Compound  Space group  System  Theory  Result
Nb₂VW  Fm3̄m, #225  -  GGA-PBEsol  N(E) within ~0.2 eV of E_F 1.232 states/eV per atom; mean Fermi velocity ⟨v_F⟩ 5.137 10⁵ m/s
Nb  -  (111) film, about 11 Å thick  DFT-LDA  N(E) within ~0.2 eV of E_F 0.884 states/eV per atom
Y₈Zn₂In(110) slab  C2/m, #12  4.8 Å film  HSE  N(E) within ~0.2 eV of E_F 0.977 states/eV per atom
ScNi₂Zn  P4/mmm, #123  -  r²SCAN  N(E) within ~0.2 eV of E_F 0.394 states/eV per atom